First-principles data

Q: What does DD-PBE0 on HSE06 geometries give for the fluorine–vacancy complex (F<sub>O</sub>–V<sub>O</sub>) in baddeleyite (ZrO<sub>2</sub>) (charge 0, spin 1/2, on the O site with 4 Zr at a mean 2.21 Å and the O site with 3 Zr at a mean 2.09 Å, about C1 symmetry, nucleus: Zr with 7 O at 2.04 to 2.29 Å, 5.81 Å from the atom with the most spin) (remark: not checked against measurements)?
A: The ⁹¹Zr nuclear quadrupole coupling constant (NQCC) is -24.0 MHz.

Task: estimate the DD-PBE0 on HSE06 geometries result for hydrogen at an interstitial site (H<sub>i</sub>) in monoclinic hafnium zirconium oxide HfZrO<sub>4</sub> in #7 (polar orthorhombic phase, Hf and Zr in alternate (001) planes, charge 0, spin 1/2, about C1 symmetry, nucleus: Zr with 7 O at 2.05 to 2.25 Å, 3.53 Å from the atom with the most spin) (remark: not checked against measurements; this charge is never the stable one).
Answer: ⁹¹Zr nuclear quadrupole coupling constant (NQCC) -21.5 MHz